Simulation summary

cubic O3SrTi in Pm-3m, cubic, +1% (110) biaxial strain
functional: GLLB-SC
theoretical minimum vertical band gap: 4.036 eV
experiment: unstrained O3SrTi (cubic perovskite, Pm-3m): smallest direct gap 3.75 eV (Γ-Γ)

orthorhombic AlAs4Ga4Sb in Imm2, orthorhombic, -2.4% uniaxial deformation along [001]
functional: PBE0
theoretical minimum vertical band gap: 1.350 eV

cubic Ca2O6TiZr in Fm-3m, cubic
functional: GGA-PBEsol
theoretical minimum vertical band gap: 2.469 eV

trigonal BaSe2Zn in P3m1, trigonal, 2 GPa
functional: PBEsol+D3
theoretical minimum vertical band gap: 1.365 eV